{"formula": "MgGa4SnTe4I4", "sg": "P3m1", "xc": "HSE06 with spin-orbit coupling", "HSE06+SOC band gap [eV]": 1.38}